Computed values

According to PBEsol on HSE06 geometries, Mg on Ga's site next to O on P's site in zinc-blende GaP (F-43m) (charge -1, spin 1/2, about Cs symmetry, nucleus: P with 4 Ga at 2.35 to 2.37 Å, 2.36 Å from the atom with the most spin, mean of 2 alike) (remark: the isotropic part lacks core polarization; in a test radical the isotropic part was over 25% off the all-electron value) has an isotropic ³¹P hyperfine coupling a of 96.9 MHz and an axial ³¹P hyperfine coupling b (A∥ = a + 2b) of 15.3 MHz.